DFT results

DFT (r2SCAN) predicts that the (101) surface of Rh2TiAl in I4/mmm (ending in half a plane of Ti over Rh) has a workfunction of 3.2 eV.
hybrid DFT (HSE06) gives a random substitutional alloy of GaSb1−xNx (x = 0.022) in F-43m, No. 216 a band gap from the valence band maximum to the conduction band edge at L of 0.89 eV.
DFT (r2SCAN) gives the (10-10) surface of C36 HfZn2 in P63/mmc (ending in Hf4Zn2 over 2 Zn) a workfunction of 3.7 eV.
r2SCAN with HSE06 band edges predicts that a tellurium vacancy (VTe) in Cu2HgSiTeS3 in Cm, No. 8 has an unpaired electron count at charge 0 of 0.00 and an unpaired electron count at charge -1 of 1.
DFT (r2SCAN) predicts that MgTiIrAl(100) in F-43m, No. 216 (top layer a half layer of TiAl, then MgIr) has an outward relaxation of surface Ti atoms relative to the slab center of -0.39 Å and an outward relaxation of surface Al atoms relative to the slab center of -0.37 Å.
DFT (r2SCAN) predicts that the (100) surface of Ca4Mg3Ag in P4/mmm (ending in half a plane of Ca over Mg3Ag) has an isotropic surface stress f (tensile positive) of 0.6 N/m.
PBE0 gives a beryllium–vacancy defect pair (BeB–VB) in h-BN (remark: Be_B–v_B(0) can rearrange into a lower defect; Be_B–v_B(0) has rearranged away from the named sites; Be_B–v_B can rearrange into a lower defect) a (0/-1) defect level above the top of the valence band of 2.22 eV.
hybrid DFT (HSE06) gives TlCdBr3(101) in Pnma, No. 62 (top layer Tl, then Br, Tl, Br, Br and Cd, from the bulk band edges) an IP of 5.3 eV.
hybrid DFT (HSE06) predicts that Ca2CrTaO6(010) in P21/c, No. 14 (top layer 2 O, then Ca, from the bulk band edges) has an EA of 2.6 eV.
DFT (r2SCAN) predicts that BaZnPF(102) in P4/nmm, No. 129 (top layer ZnF, then Ba) has a γ_surf of 0.5 J/m².
DFT (r2SCAN) predicts that the (0001) surface of WRu3 in P63/mmc (ending in WRu3 over WRu3) has a workfunction of 4.7 eV.
r2SCAN with HSE06 band edges predicts that Ga vacancy in InGaN2 in Pmc21 has a (+3/+2) defect level above the top of the valence band of 0.29 eV, a (+3/+2) defect level below the bottom of the conduction band of 1.29 eV, a (+2/+1) defect level above the top of the valence band of 0.68 eV, a (+2/+1) defect level below the bottom of the conduction band of 0.91 eV, a (+1/0) defect level above the top of the valence band of 1.57 eV and a (+1/0) defect level below the bottom of the conduction band of 0.01 eV.